Computed values

Crystal  Case  Theory  Remark  ¹⁷O hyperfine coupling (A_xx + A_yy + A_zz)/3 [MHz]  Anisotropic part b of the ¹⁷O hyperfine interaction (A∥ = a_iso + 2b) [MHz]  C_Q(¹⁷O) [MHz]  N↑ − N↓ in the atom's Voronoi cell [electrons]
monoclinic hafnium oxide  yttrium–titanium complex (YHf–TiHf), charge 0, spin 1/2, about C1 symmetry, nucleus: O with 3 Hf at 2.05 to 2.13 Å, 2.72 Å from the atom with the most spin  PBEsol on HSE06 geometries  a lower, rearranged state exists  -2.53  -6.22  0.64  0.038